DFT results

HSE06 hybrid DFT gives cubic double perovskite BiCs$_{2}$F$_{6}$Na a calculated band gap of 6.44 eV.
r2SCAN meta-GGA gives AuBr$_{3}$K (space group C2/m) a net magnetic moment of 0.00 μB per atom.
r2SCAN+rVV10 gives NaLiTeO4 (space group P2/c) a formation energy of -1.62 eV per atom.
r2SCAN meta-GGA gives LaZn$_{5}$ (space group P6/mmm) a net magnetic moment of 0.00 μB per atom.
r2SCAN+U gives Ti7F27 (space group C2/m) a density of 2.84 g/cm³ and an energy above competing phases of 7 meV/atom.
DD-RSH-CAM with spin-orbit coupling gives Be$_{4}$O$_{5}$Sr (space group C2) a calculated band gap of 8.08 eV.
HSE06 hybrid DFT predicts that MgGeP2 (space group Pmc21) has a volume of 22.1 Å³ per atom.
GGA-PBE predicts that BeB2 (space group F-43m) has a shear modulus of 217 GPa and a Young's modulus of 488 GPa. In experiments on BeB2 (phase not stated), the shear modulus is 154 GPa (ceramic, contains small amount of Be2B, density 2.25 g/cm3).
a learned potential, quasi-harmonic to first order, on a structure that the potential relaxed and DFT didn't predicts that Cs$_{2}$S (space group Fm-3m) has a mean linear thermal expansion at 300 K by a learned potential of 26.9 10⁻⁶/K, a mean Grüneisen parameter at 300 K by a learned potential of 1.45, a thermal pressure coefficient at 300 K by a learned potential of 1.35 MPa/K, a thermal expansion along a at 300 K by a learned potential of 26.9 10⁻⁶/K, a thermal expansion along b at 300 K by a learned potential of 26.9 10⁻⁶/K and a thermal expansion along c at 300 K by a learned potential of 26.9 10⁻⁶/K.
r2SCAN meta-GGA predicts that Mo3Zn5Al4 (space group I4/mmm) has a shear modulus of 82 GPa and a Young's modulus of 209 GPa.
r2SCAN+rVV10 predicts that N$_{2}$O$_{2}$ThW (space group I4$_{1}$) has a volume of 13.6 Å³ per atom.
r2SCAN meta-GGA gives Ag$_{2}$GaS$_{4}$Zn (space group I-4) a volume of 21.3 Å³ per atom.
r2SCAN+rVV10 gives ClFeH$_{2}$O$_{2}$ (space group C2/m) a net magnetic moment of 0.00 μB per atom.
r2SCAN meta-GGA predicts that H$_{3}$KV (space group P6$_{3}$/mmc) has a calculated band gap of 2.42 eV.
GGA-PBE predicts that Pt$_{8}$V (space group I4/mmm) has a calculated band gap of 0.00 eV.
r2SCAN meta-GGA predicts that AlHfPd (space group P-62c) has a net magnetic moment of 0.00 μB per atom.